| compound | symmetry | case | theory | remark | result |
|---|---|---|---|---|---|
| ordered Ba0.5Ca0.5TiO3 | Amm2 | (001)-plane biaxial strain: -1% | PET-OMAD-S (machine-learned potential) | - | average volume per atom 12 Å³/atom |
| magnesium cadmium zinc oxide (MgCdZnO3) | P3m1 | - | DFT (PBEsol) | - | C33 285.2 GPa; C44 61.25 GPa; Poisson's ratio from the Hill-averaged bulk and shear moduli 0.318; polycrystalline longitudinal sound velocity 6.220 km s⁻¹; isotropic aggregate VS 3.216 km s⁻¹; elastic Debye temperature θD 486.7 K |
| B2 RuAl | Pm-3m | -2.4% uniaxial strain along [001] | SevenNet-l3i5 (machine-learned potential) | without LO-TO splitting | highest Γ-point phonon frequency 245 cm-1 |
| cadmium tin sulfide (CdSn5S6) | Cmm2 | - | HSE06 hybrid DFT | - | calculated minimum vertical band gap 0.834 eV |
| GeSi2 | C2/m | +3.6% uniaxial strain along [100] | DFT-LDA | - | lowest optical-branch frequency at the BZ center (negative for an imaginary mode) 106.0 cm-1 |
| manganese nickel lithium antimonide (Mn2NiLiSb2) | R3m | - | PET-OMat-S (machine-learned potential) | - | formation energy per atom -0.1 eV/atom |
| calcium iron platinum oxide (Ca7FePt2O12) | R32 | - | PBE+U | - | lattice constant a 9.365 Å; c lattice constant 11.18 Å |
| lithium niobium chloride (LiNbCl3) | P6_3/mmc | - | DFT (PBE) | - | C11 37.60 GPa; C12 32.39 GPa; C13 10.96 GPa; C33 61.62 GPa; C44 -1.05 GPa |
| Ru3PtNi8 | C2/m | - | r2SCAN meta-GGA | - | calculated band gap 0.0 eV |
| ordered Sn0.5Ge0.5Se | - | 2D form, +4% equibiaxial in-plane strain | rev-vdW-DF2 | - | total energy per atom referenced to zero strain 19.68 meV atom⁻¹; mean normal membrane stress (tension positive) 1.498 N/m |
| bismuth antimonide (BiSb7) | R3m | - | r²SCAN+D3(BJ) | - | GH 25.43 GPa; Young's modulus E in the Hill approximation 62.65 GPa; C11 97.10 GPa; C12 25.61 GPa; C13 24.08 GPa; C33 40.39 GPa |
| Ru-Pt-Cu-Al compound RuPtCu2Al8 | C2 | (001)-plane biaxial strain: +1% | DFT (PBEsol) | - | calculated band gap 0.0 eV |
| indium gallium bismuth chloride (InGaBiCl) | P3m1 | - | rev-vdW-DF2 | - | average volume per atom 30 Å³/atom |
| Th-Ni compound ThNi2 | Fd-3m | using the ThIr2 cell parameters | DFT-LDA | - | D(E) averaged from about 0.2 eV below to about 0.2 eV above EF 1.323 states/eV per atom; maximum site-projected spin moment 0.000 μB |
| K2GeBr6 | Fm-3m | - | LAK | - | calculated minimum vertical band gap 1.147 eV |
| La3Ge2N3O4 | I-4m2 | - | PET-OMAD-S (machine-learned potential) | - | average volume per atom 13 Å³/atom |